DFT results

LaAlGe [I41md] by r²SCAN → mean energy for a set of vacant lattice sites 1.23 eV
TbNiSi₂ [Cmcm, no. 63] by r²SCAN → mean energy for a set of vacant lattice sites 1.87 eV
YNiGa₂ [Cmcm, no. 63] by r²SCAN → mean energy for a set of vacant lattice sites 1.80 eV
Th₂ZnGa₃ [Fmmm, no. 69] by GGA-PBEsol → mean energy for a set of vacant lattice sites 2.34 eV
CaAc₃ [P6₃/mmc, no. 194] by r²SCAN → mean energy for a set of vacant lattice sites 1.54 eV
FeNiSb₄ [P2₁/c, no. 14] by r²SCAN → mean energy for a set of vacant lattice sites 1.82 eV
TiV₃ [Immm, no. 71] by r²SCAN → mean energy for a set of vacant lattice sites 2.23 eV
Cr5Si3 [I4/mcm] by r²SCAN → mean energy for a set of vacant lattice sites 0.97 eV
CaNi₃Ga₂ [P6/mmm, no. 191] by r²SCAN → mean energy for a set of vacant lattice sites 1.50 eV
TiCuSi [Pnma] by r²SCAN → mean energy for a set of vacant lattice sites 1.87 eV
Tb₅Au₂Bi [I4/mcm, no. 140] by r²SCAN → mean energy for a set of vacant lattice sites 1.44 eV
HfNiBi [Pmma, no. 51] by r2SCAN+rVV10 → mean energy for a set of vacant lattice sites 1.91 eV